- BaAs2O6 (C2/c): r2SCAN shear modulus 36 GPa, Young modulus 93 GPa
- Co2B (I4/mcm), (211) surface: the study of adsorption in BEEF-vdW (on RPBE's structures) σ_BEEF-vdW(ΔE_ads(O)) 0.22 eV
- ZrPd (Cmcm): r2SCAN magnetic moment per atom 0.00 μ_B/atom
- Ge3As2Te6 (R-3m): r2SCAN ΔH_f 0.01 eV per atom
- LiSrBi (Pnma): HSE06 calculated VBM–CBM gap 1.08 eV
- Ba3(UO2)2(As2O7)(AsO4)2 (C2/c): r2SCAN+rVV10 density 5.71 g/cc, energy relative to competing phases 0 meV/atom, cohesive energy (E_coh) 5.53 eV per atom
- Mg16Sn8Ge8P31N (P1): r2SCANh calculated E_g (with SOC) 2.04 eV, density 3.27 g/cc, energy relative to competing phases 35 meV/atom
- BaB2Se6 (Cmce): G0W0 with spin-orbit coupling calculated VBM–CBM gap 3.26 eV